* Ge dangling bond back-bonded to two Ge and one O near the Al₂O₃/Ge(001) interface, 0.9 Å into the Ge from interface 1, the upper (001) face of Ge against Al2O3, total charge 0, reaction: Ge• + H2O → Ge-OH + H: r²SCAN (remark: one path at one site in one model; the released atom ends up bonded, not free; more than one step, with one saddle converged; only H's modes are counted; not checked against measurements) zero-point energy contribution to the forward reaction barrier for hydrogen (¹H) -0.200 eV, zero-point energy correction to the forward activation energy, with deuterium -0.142 eV, ΔZPE of the reverse barrier with hydrogen -0.062 eV, zero-point contribution to the barrier of the back reaction with deuterium -0.044 eV, ZPE(final state) − ZPE(initial state), H isotope -0.138 eV, ZPE correction to the reaction energy (D) -0.097 eV
* O vacancy in the near-interface region of SiO₂ on polar-face GaN, 5.5 Å into the amorphous SiO2 from interface 2, the N face, (000-1), of GaN against SiO2, total charge 0, reaction: Si-Si + H2 → Si-H + H-Si: r²SCAN (remark: one path at one site in one model; may include a change elsewhere in the stack; only H's modes are counted; not checked against measurements) zero-point energy contribution to the forward reaction barrier for hydrogen (¹H) 0.031 eV, zero-point energy correction to the forward activation energy, with deuterium 0.022 eV, ΔZPE of the reverse barrier with hydrogen -0.121 eV, zero-point contribution to the barrier of the back reaction with deuterium -0.086 eV, ZPE(final state) − ZPE(initial state), H isotope 0.153 eV, ZPE correction to the reaction energy (D) 0.108 eV
* O vacancy near the interface of amorphous Al₂O₃ on one-layer MoS₂, 2.1 Å into the amorphous Al2O3 from interface 1, total charge +1, reaction: H in the O vacancy → the vacancy + H on a nearby anion: r2SCAN+rVV10 (remark: one path at one site in one model; an end point may not be fully relaxed; may include a change elsewhere in the stack; the path dips below its start; only H's modes are counted; not checked against measurements) zero-point energy contribution to the forward reaction barrier for hydrogen (¹H) -0.036 eV, zero-point energy correction to the forward activation energy, with deuterium -0.026 eV, ΔZPE of the reverse barrier with hydrogen -0.150 eV, zero-point contribution to the barrier of the back reaction with deuterium -0.106 eV, ZPE(final state) − ZPE(initial state), H isotope 0.114 eV, ZPE correction to the reaction energy (D) 0.081 eV
* regular Si-N bond near the nitridated SiO₂/4H-SiC interface on either polar face of 4H-SiC, 1.2 Å into the 4H-SiC from interface 2, the C face, (000-1), of 4H-SiC against nitrided SiO2, total charge 0, reaction: among the atoms of Si-N + H2O, a step that breaks O-H and forms N-H and Si-O: r²SCAN (remark: one path at one site in one model; a more direct path may be much lower; only H's modes are counted; not checked against measurements) zero-point energy contribution to the forward reaction barrier for hydrogen (¹H) -0.146 eV, zero-point energy correction to the forward activation energy, with deuterium -0.103 eV, ΔZPE of the reverse barrier with hydrogen -0.146 eV, zero-point contribution to the barrier of the back reaction with deuterium -0.103 eV, ZPE(final state) − ZPE(initial state), H isotope 0.000 eV, ZPE correction to the reaction energy (D) 0.000 eV
* near-interface Ga dangling bond with three N back-bonds at SiO₂ on both polar faces of Al₀.₂₅Ga₀.₇₅N, 0.6 Å into the Al0.25Ga0.75N from interface 1, the metal face, (0001), of Al0.25Ga0.75N against SiO2, total charge 0, reaction: among the atoms of Ga-H + HCl, a step that breaks Ga-O, Ga-H and Cl-H and forms Al-Cl and H-H: r²SCAN (remark: one path at one site in one model; a more direct path may be much lower; an end point may not be fully relaxed; may include a change elsewhere in the stack; more than one step, with one saddle converged; the path dips below its end; only H's modes are counted, with one too many at the saddle; not checked against measurements) zero-point energy contribution to the forward reaction barrier for hydrogen (¹H) -0.013 eV, zero-point energy correction to the forward activation energy, with deuterium -0.009 eV, ΔZPE of the reverse barrier with hydrogen 0.033 eV, zero-point contribution to the barrier of the back reaction with deuterium 0.023 eV, ZPE(final state) − ZPE(initial state), H isotope -0.045 eV, ZPE correction to the reaction energy (D) -0.032 eV
* SiO₂ on biaxially strained Si₀.₇₅Ge₀.₂₅(001) (in-plane lattice constant of Si), Si dangling bond (backed by two Si and one Ge, a centre of the Pb family) near the interface, 0.9 Å into the Si0.75Ge0.25 from interface 1, total charge +1, reaction: Si-H → H in one of that atom's back bonds: r²SCAN (remark: one path at one site in one model; a carrier stays in the bands, so the reacting atoms have another charge; only H's modes are counted, with one too many at the saddle; the same calculation in HSE06 missed its lab check) zero-point energy contribution to the forward reaction barrier for hydrogen (¹H) 0.000 eV, zero-point energy correction to the forward activation energy, with deuterium 0.000 eV, ΔZPE of the reverse barrier with hydrogen -0.007 eV, zero-point contribution to the barrier of the back reaction with deuterium -0.005 eV, ZPE(final state) − ZPE(initial state), H isotope 0.007 eV, ZPE correction to the reaction energy (D) 0.005 eV
* Ge dangling bond backed by two Si and one Ge near the interface of SiO₂ on relaxed Si₀.₅Ge₀.₅(001), 0.5 Å into the Si0.5Ge0.5 from interface 2, total charge -1, reaction: Ge-H → H in one of that atom's back bonds: r²SCAN (remark: one path at one site in one model; the products have a lower arrangement; only H's modes are counted; the same calculation in HSE06 missed its lab check) zero-point energy contribution to the forward reaction barrier for hydrogen (¹H) -0.056 eV, zero-point energy correction to the forward activation energy, with deuterium -0.039 eV, ΔZPE of the reverse barrier with hydrogen -0.009 eV, zero-point contribution to the barrier of the back reaction with deuterium -0.006 eV, ZPE(final state) − ZPE(initial state), H isotope -0.047 eV, ZPE correction to the reaction energy (D) -0.033 eV
* Si dangling bond back-bonded to two Si and one O near the Al₂O₃/Si(001) interface, 0.6 Å into the Si from interface 1, the upper (001) face of Si against Al2O3, total charge 0, reaction: Si• + H2S → Si-SH + H: r²SCAN (remark: one path at one site in one model; the bonds that change differ from those named; the released atom ends up bonded, not free; only one step of a longer route, starting from an intermediate; only H's modes are counted; not checked against measurements) zero-point energy contribution to the forward reaction barrier for hydrogen (¹H) -0.154 eV, zero-point energy correction to the forward activation energy, with deuterium -0.109 eV, ΔZPE of the reverse barrier with hydrogen -0.075 eV, zero-point contribution to the barrier of the back reaction with deuterium -0.053 eV, ZPE(final state) − ZPE(initial state), H isotope -0.079 eV, ZPE correction to the reaction energy (D) -0.056 eV
* a regular Si-O bond near the interface of amorphous La2O3 on amorphous SiO2, 2.7 Å into the amorphous SiO2 from interface 1, total charge 0, reaction: among the atoms of Si-O + HF, a step that breaks La-F, La-O, La-O, La-O, La-F, O-Si and O-H and forms La-O, La-O, La-O, La-O, La-H, O-H and Si-F: r²SCAN (remark: one path at one site in one model; a more direct path may be much lower; may include a change elsewhere in the stack; the top is that of the reactants' approach, before the bond breaks; only H's modes are counted, with one too many at the saddle; not checked against measurements) zero-point energy contribution to the forward reaction barrier for hydrogen (¹H) 0.000 eV, zero-point energy correction to the forward activation energy, with deuterium 0.000 eV, ΔZPE of the reverse barrier with hydrogen -0.002 eV, zero-point contribution to the barrier of the back reaction with deuterium -0.002 eV, ZPE(final state) − ZPE(initial state), H isotope 0.002 eV, ZPE correction to the reaction energy (D) 0.002 eV
* a Si dangling bond (backed by three O) near the interface of SiO2 on Si(001), 3.1 Å into the amorphous SiO2 from interface 1, total charge 0, reaction: Si-F + H2O → Si-OH + HF: r²SCAN (remark: one path at one site in one model; only H's modes are counted; not checked against measurements) zero-point energy contribution to the forward reaction barrier for hydrogen (¹H) -0.147 eV, zero-point energy correction to the forward activation energy, with deuterium -0.104 eV, ΔZPE of the reverse barrier with hydrogen -0.118 eV, zero-point contribution to the barrier of the back reaction with deuterium -0.083 eV, ZPE(final state) − ZPE(initial state), H isotope -0.029 eV, ZPE correction to the reaction energy (D) -0.021 eV
* O vacancy near the amorphous La₂O₃/amorphous HfO₂ interface, 2.3 Å into the amorphous La2O3 from interface 1, total charge +1, reaction: H in the O vacancy → the vacancy + H on a nearby anion: r²SCAN (remark: one path at one site in one model; only H's modes are counted; not checked against measurements) zero-point energy contribution to the forward reaction barrier for hydrogen (¹H) -0.022 eV, zero-point energy correction to the forward activation energy, with deuterium -0.016 eV, ΔZPE of the reverse barrier with hydrogen -0.142 eV, zero-point contribution to the barrier of the back reaction with deuterium -0.100 eV, ZPE(final state) − ZPE(initial state), H isotope 0.120 eV, ZPE correction to the reaction energy (D) 0.085 eV
* O vacancy near the interface of amorphous SiO₂ on one-layer MoS₂, 8.0 Å into the amorphous SiO2 from interface 1, total charge +1, reaction: Si-H-Si → Si-Si + H on a nearby anion: r2SCAN+rVV10 (remark: one path at one site in one model; may include a change elsewhere in the stack; the products have a lower arrangement; only H's modes are counted; not checked against measurements) zero-point energy contribution to the forward reaction barrier for hydrogen (¹H) -0.070 eV, zero-point energy correction to the forward activation energy, with deuterium -0.050 eV, ΔZPE of the reverse barrier with hydrogen -0.163 eV, zero-point contribution to the barrier of the back reaction with deuterium -0.115 eV, ZPE(final state) − ZPE(initial state), H isotope 0.092 eV, ZPE correction to the reaction energy (D) 0.065 eV
* an O vacancy near the interface of Al-doped HfO2/SiO2 on Si(001), 0.8 Å into the amorphous SiO2 from interface 2, the first interface of SiO2 with HfO2, total charge 0, reaction: Si-Si + a free H atom → Si• + H-Si, or a bridge of H: r²SCAN (remark: one path at one site in one model; may include a change elsewhere in the stack; the start is hardly a minimum; only H's modes are counted; not checked against measurements) zero-point energy contribution to the forward reaction barrier for hydrogen (¹H) 0.003 eV, zero-point energy correction to the forward activation energy, with deuterium 0.002 eV, ΔZPE of the reverse barrier with hydrogen -0.188 eV, zero-point contribution to the barrier of the back reaction with deuterium -0.133 eV, ZPE(final state) − ZPE(initial state), H isotope 0.191 eV, ZPE correction to the reaction energy (D) 0.135 eV
* As DB (backed by 2 Ga) near the Al₂O₃/GaAs(001) interface (As-terminated GaAs), 0.7 Å into the GaAs from interface 1, the upper As-terminated (001) face of GaAs against Al2O3, total charge 0, reaction: among the atoms of As• + HCl, a step that breaks Cl-H and forms As-H and Al-Cl: r²SCAN (remark: one path at one site in one model; a more direct path may be much lower; only H's modes are counted; not checked against measurements) zero-point energy contribution to the forward reaction barrier for hydrogen (¹H) -0.032 eV, zero-point energy correction to the forward activation energy, with deuterium -0.023 eV, ΔZPE of the reverse barrier with hydrogen -0.071 eV, zero-point contribution to the barrier of the back reaction with deuterium -0.050 eV, ZPE(final state) − ZPE(initial state), H isotope 0.039 eV, ZPE correction to the reaction energy (D) 0.028 eV
* near-interface Ge dangling bond with three Ge back-bonds at HfO₂/Ge(001), 0.6 Å into the Ge from interface 1, the upper (001) face of Ge against HfO2, total charge 0, reaction: Ge• + HCl → Ge-Cl + H: r²SCAN (remark: one path at one site in one model; the released atom ends up bonded, not free; an end point may not be fully relaxed; more than one step, with one saddle converged; the path dips below its start; only H's modes are counted, with one too many at the saddle; not checked against measurements) zero-point energy contribution to the forward reaction barrier for hydrogen (¹H) 0.001 eV, zero-point energy correction to the forward activation energy, with deuterium 0.001 eV, ΔZPE of the reverse barrier with hydrogen -0.004 eV, zero-point contribution to the barrier of the back reaction with deuterium -0.003 eV, ZPE(final state) − ZPE(initial state), H isotope 0.005 eV, ZPE correction to the reaction energy (D) 0.004 eV
* threefold-coordinated Ge atom with three O neighbors and a dangling bond in the vicinity of the nitrided-GeO₂/Ge(001) interface, 5.1 Å into the amorphous GeO2 from interface 1, total charge 0, reaction: Ge• + HCl → Ge-Cl + H: r²SCAN (remark: one path at one site in one model; the released atom ends up bonded, not free; only H's modes are counted; not checked against measurements) zero-point energy contribution to the forward reaction barrier for hydrogen (¹H) -0.158 eV, zero-point energy correction to the forward activation energy, with deuterium -0.112 eV, ΔZPE of the reverse barrier with hydrogen -0.157 eV, zero-point contribution to the barrier of the back reaction with deuterium -0.111 eV, ZPE(final state) − ZPE(initial state), H isotope -0.001 eV, ZPE correction to the reaction energy (D) 0.000 eV